Simulation summary

DFT (r2SCAN) gives CdMg5O6 in P-6m2 a computed lowest direct band-gap energy E_dir of 2.243 eV. hybrid DFT (HSE06) predicts that CsIF in I4/mmm (same cell size and shape as CsBrF) has a computed lowest direct band-gap energy E_dir of 3.519 eV. hybrid DFT (HSE06) predicts that K2CdSnS4 in C2 has a computed lowest direct band-gap energy E_dir of 3.017 eV. DD-r²SCANH gives ordered In0.5Al0.5P in P3m1 a computed lowest direct band-gap energy E_dir of 2.605 eV. When In0.5Al0.5P (alloy, F-43m) is measured, the smallest direct gap is 2.61 eV (film, 6e+17 carriers per cm³, p-type cladding layer in laser structure, photoreflectance).